DFT results

LiCuAg2Cl4 (space group I-42m, tetragonal) was studied in rSCAN (remark: doubtful), where its hole effective mass (harmonic mean over directions) equals 3.383 m_e.
Within PBEsol, ordered AlAs0.4Sb0.6 (space group Cm, monoclinic) is found to have a hole effective mass (harmonic mean over directions) of 0.199 m_e, a GH of 32.35 GPa, a Young's modulus (Voigt–Reuss–Hill average) of 82.23 GPa, a Poisson's ratio from the Hill-averaged bulk and shear moduli of 0.271 and an empirically estimated Vickers hardness of 4.884 GPa.
Within PBEsol, SnSi2N4 (space group Pm, monoclinic) (remark: doubtful) is found to have a hole effective mass (harmonic mean over directions) of 1.606 m_e.
Within r2SCAN, Pb5SSe2Te2 (space group Imm2, orthorhombic) is found to have a hole effective mass (harmonic mean over directions) of 0.131 m_e.